{"formula": "[Zn(C3H6NO2)(H2O)4]+ in water", "case": "octahedral, singlet, ligand bound by 1 amine N and 1 carboxyl O; ligand, in any protonation state: β-alaninate", "xc": "ωB97M-V/SMD//B3LYP-D4 with no outer waters", "IAO charge on Zn [e]": 1.55, "intrinsic atomic orbital charge on the β-alaninate ligand [e]": -0.79, "average IAO charge per water ligand [e]": 0.06, "highest IAO charge on any H atom [e]": 0.431}